According to r2SCAN+D3(BJ), 2H-WS2 in P63/mmc (-4.5% uniaxial strain along [1-100]) has an elastic strain energy of 30.42 meV/atom and a uniaxial stress (+ tensile, − compressive) of -12.27 GPa. At the PBEsol level, PbGeSi8 in R3m, no. 160 shows an elastic stiffness c33 of 155.0 GPa, an elastic stiffness c44 of 37.66 GPa, a Hill-averaged Poisson ratio of 0.273, a longitudinal sound speed in the polycrystalline material of 5.938 km s⁻¹, a speed of sound (shear waves, polycrystal) of 3.316 km s⁻¹ and a Debye temperature from elastic constants of 393.4 K. According to HSE06+D3(BJ), ZrTiTe4Br4 in C2, no. 5 has a formation energy per atom of -1.05 eV per atom. According to r2SCAN, CaMgPd2Si2 in P-3m1, no. 164 has a DOS within ~0.2 eV of EF of 0.384 states/eV per atom, a ħω_p (directional average) of 5.757 eV, an in-plane Drude plasma frequency of 6.845 eV, an ωp ∥ c of 2.391 eV, a product of resistivity and electron mean free path, averaged over directions of 12.03 10⁻¹⁶ Ω m² and a resistivity–mean free path product in the basal plane of 8.750 10⁻¹⁶ Ω m². At the HSE06 level, MgAl2Si2 in P-3m1, no. 164 shows a calculated band gap of 0.00 eV. At the r2SCAN level, BaPb3S4 in Cmmm, no. 65 (-0.8% [010] uniaxial strain) shows a lattice parameter a of 8.624 angstrom, a b of 12.07 angstrom, a lattice parameter c of 4.314 angstrom, a theoretical density of 6.560 g/cm³, a mean distance to the closest neighbouring atom of 2.999 angstrom and a shortest Pb–neighbor distance in the first coordination shell of 2.964 angstrom. At the r2SCAN level, copper(II) metasilicate (CuSiO3) in R-3, no. 148 shows a DOS within ~0.2 eV of EF of 0.548 states/eV per atom, a spin polarisation near the Fermi level of -100 % and a largest on-site spin moment of 0.680 μB. According to r2SCAN, MgZnO2 in P3m1, no. 156 (+1.5% [0001] uniaxial strain) has an elastic strain energy of 0.887 meV/atom and a uniaxial stress (+ tensile, − compressive) of 1.940 GPa. At the LDA level, PdTeSe in P3m1, no. 156 shows a cell volume per atom of 21.0 Å^3/atom. According to HLE17, Rb2Na2HgP2 in R-3m, no. 166 has a calculated band gap of 1.65 eV. According to PBEsol, SrHg2In2 in I4/mmm, no. 139 (remark: without LO-TO splitting) has a highest phonon wavenumber at q = 0 (without LO–TO splitting) of 129 1/cm. At the PBEsol level, tetragonal AISe (-1.5% [110] uniaxial strain) shows a minimum optical phonon frequency ω_min at the Γ point (imaginary modes negative) of 25.54 1/cm. At the LDA level, MnTlSn in I4mm, no. 107 shows a formation energy per atom of 0.39 eV per atom. According to HSE06, PdNi2Al in P4/mmm, no. 123 has a magnetic moment of 0.33 μ_B/atom. At the vdW-DF level, HfZrNi4B4 in Cmmm, no. 65 (remark: doubtful: it includes the strain energy of another functional's geometry) shows a mixing enthalpy with respect to I4/mmm HfNi2B2 and I4/mmm ZrNi2B2 of 0.127 meV/atom. At the MACE-MPA-0 (machine-learned potential) level, Sc2S in P-3m1, no. 164 shows a cell volume per atom of 20.9 Å^3/atom. At the TM level, TaCu2 in Fmmm, no. 69 (remark: doubtful: the cell isn't fully relaxed) shows a cell volume per atom of 13.5 Å^3/atom. According to HSEsol, Rb2HOCl in P21/m has a cell volume per atom of 23.4 Å^3/atom. At the PBEsol level, BaSiF6 in Fm-3m (+4.5% biaxial strain in the (001) plane) shows a minimum optical phonon frequency ω_min at the Γ point (imaginary modes negative) of 45.50 1/cm, a one-third of the trace of the high-frequency dielectric tensor of 1.774, a direction-averaged n(0) of 1.332 and a ne − no of 0.012. At the PBEsol level, Mg3RhCu2 in P-3m1, no. 164 shows a DOS within ~0.2 eV of EF of 0.391 states/eV per atom, a ħω_p (directional average) of 6.696 eV, an in-plane Drude plasma frequency of 6.635 eV, an ωp ∥ c of 6.816 eV, a product of resistivity and electron mean free path, averaged over directions of 8.998 10⁻¹⁶ Ω m² and a resistivity–mean free path product in the basal plane of 9.106 10⁻¹⁶ Ω m². According to PBEsol, W2TiSiC4 in P3m1, no. 156 (under biaxial strain of +2% in the (0001) plane) (remark: without LO-TO splitting) has a highest phonon wavenumber at q = 0 (without LO–TO splitting) of 701 1/cm. According to LDA, inverse Heusler Ti2CoSi has a minimum optical phonon frequency ω_min at the Γ point (imaginary modes negative) of 199.2 1/cm. At the optB86b-vdW level, CdNbPt2 in P4/mmm, no. 123 shows a minimum optical phonon frequency ω_min at the Γ point (imaginary modes negative) of 85.04 1/cm. According to r2SCAN, Ca3AlO in Pm-3m, no. 221 (+1% [110] uniaxial strain) (remark: doubtful: the k-mesh, or the interpolation on it, may be too coarse) has a cell volume per atom of 22.6 Å^3/atom. At the HSE12s level, CaZn2Ge2 in C2/m, no. 12 shows a calculated band gap of 0.00 eV. At the r2SCAN level, CdHg3ZnSe5 in Imm2, no. 44 (at 8 GPa) shows a lattice parameter a of 4.100 angstrom, a b of 4.100 angstrom, a lattice parameter c of 29.61 angstrom, a theoretical density of 7.835 g/cm³, a mean distance to the closest neighbouring atom of 2.510 angstrom and a shortest Cd–neighbor distance in the first coordination shell of 2.548 angstrom. At the PBEsol level, Sc2Zn4AlGa3 in C222 shows a Debye temperature from elastic constants of 365.1 K. At the LDA level, MgAg2Se4 in I4_1/a, no. 88 shows a cell volume per atom of 21.4 Å^3/atom. According to r2SCAN, stannite Cu2CdSnSe4 in I-42m has a formation energy per atom of -0.45 eV per atom. According to PET-OMat-S (machine-learned potential), CaCoGeSi2 in I4mm, no. 107 has a formation energy per atom of -0.45 eV per atom. At the PBEsol level, YWB4 in P6/mmm shows an elastic stiffness c33 of 421.1 GPa, an elastic stiffness c44 of 226.0 GPa, a ħω_p (directional average) of 6.073 eV, an in-plane Drude plasma frequency of 6.538 eV, an ωp ∥ c of 5.016 eV and a product of resistivity and electron mean free path, averaged over directions of 10.09 10⁻¹⁶ Ω m². At the MN12-SX level, beta-strontium carbodiimide (under +3.6% shear between [11-20] and [0001]) shows a calculated band gap of 3.60 eV.